First-principles data

compound	system	method	remark	result
NaCl-type MgO–CaO superlattice with (001) orientation	P4/mmm phase, stress-free 3/1 cation-layer sequence, a ≤ b along the pseudocubic axes	DFT (LDA)	the same calculation in PBEsol on the r2SCAN+rVV10 structure missed its lab check	optical dielectric constant ε<sub>opt</sub> (E ∥ a) 3.46; ε^∞_bb 3.46; ε<sub>∞</sub> along c 3.35
CH<sub>2</sub>C* → CH<sub>2</sub>* + C* on Mo(321)	-	RPBE//rev-vdW-DF2	-	activation energy (E<sub>a</sub>) relative to the adsorbed reactant state 1.03 eV
non-crystalline In-Zn oxide of metal composition In:Zn = 1:5	O atom (bonded to 1 In and 3 Zn; to 1 In and 4 Zn without the defect; 1.92 Å from the defect) at an O vacancy (charge +2; the missing O was bonded to 4 Zn; nearest metals Zn at 1.9 Å, Zn at 2.0 Å, Zn at 2.1 Å, Zn at 2.5 Å and Zn at 2.9 Å)	DFT-r2SCAN	not checked against measurements; a learned potential made the glass; without the cell's charged background, about 0.2 eV higher per unit of positive charge; with the core hole its sign may differ	initial-state chemical shift of the O 1s binding energy from its mean in the defect-free film 0.01 eV; O 1s binding energy shift in the initial-state approximation, relative to the same atom without the defect -0.46 eV
an SnS-type monolayer of GeSe	at -1% biaxial strain, relaxed from a polar start	r2SCAN+rVV10	not checked against measurements	valence band maximum relative to the vacuum above (at 0.78 of the way from Γ to X) -4.820 eV; energy of the conduction band bottom at 0.77 of the Γ-to-Y line with the top-side vacuum level set to zero -3.415 eV